{"formula": "tetragonal CuSnS2", "sg": "P4mm", "xc": "DFT-LDA", "volume [Å³ per atom]": 19}
{"formula": "cubic AuPb4", "sg": "Fd-3m", "xc": "DFT (PBEsol)", "density of states within about 0.2 eV of the Fermi level [states/eV per atom]": 0.529, "energy relative to the Ccce structure [meV/atom]": 280.1}
{"formula": "trigonal InVC2", "sg": "P3m1", "case": "ordered, space group P3m1, 10% unlike pairs", "xc": "DFT (PBE)", "remark": "doubtful: a label or description may not fit the structure that was computed", "formation energy [eV per atom]": 0.7}
{"formula": "tetragonal SnPbGe2", "sg": "P-4m2", "xc": "vdW-DF-cx", "formation energy [eV per atom]": 0.2}
{"formula": "monoclinic Co2Fe3", "sg": "C2/m", "xc": "DFT (PBE)", "density of states at the Fermi level [states/eV per atom]": 0.741, "spin polarisation near the Fermi level [%]": -60.89, "largest spin moment on one atom [μB]": 2.580}
{"formula": "cubic Hg2O", "sg": "Pn-3m", "xc": "DFT (PBEsol)", "volume [Å³ per atom]": 23}
{"formula": "brownmillerite-type Sr2In2O5", "case": "+1.6% [100] uniaxial strain, lateral dimensions fixed", "xc": "r2SCAN meta-GGA", "mean electron effective mass [electron masses]": 0.31}
{"formula": "WMoS3Se", "sg": "P3m1", "case": "-4.5% biaxial strain in the (0001) plane, other dimensions held", "xc": "GFN1-xTB (tight binding)", "remark": "doubtful: it relaxed to a cell whose proportions differ from the given one's by over 8%", "energy relative to the unstrained cell [meV/atom]": 50.62, "mean in-plane stress, positive in tension [GPa]": -11.18}
{"formula": "monoclinic ordered In0.25Ga0.25Al0.5Sb", "sg": "Cm", "xc": "GW (G0W0@PBEsol)", "computed band gap [eV]": 0.9}
{"formula": "triclinic Mn2FeMoO6", "sg": "P1", "xc": "PBE+U", "net magnetic moment [μB per atom]": 0.4}
{"formula": "trigonal Cs3SbAsBr9", "sg": "P3m1", "xc": "PBE+D3(BJ)", "mean electron effective mass [electron masses]": 0.35}
{"formula": "MoSeTe", "sg": "P3m1", "xc": "DFT-LDA", "computed band gap [eV]": 0.0}
{"formula": "orthorhombic Pb2SnTiO6", "sg": "Pmm2", "case": "+2.25% shear deformation between [100] and [001]", "xc": "DFT (PBEsol)", "computed smallest direct gap [eV]": 1.864}
{"formula": "MgTiO3", "sg": "C2/m", "case": "+3% biaxial strain in the (001) plane", "xc": "revTPSS", "remark": "doubtful", "mean electron effective mass [electron masses]": 4.31}
{"formula": "Pb5SSe2Te2", "sg": "R3m", "xc": "DFT (PBE)", "remark": "doubtful", "mean electron effective mass [electron masses]": 0.13}
{"formula": "tetragonal Li3SbO4", "sg": "I4/mmm", "xc": "DFT (PBEsol)", "computed smallest direct gap [eV]": 2.306}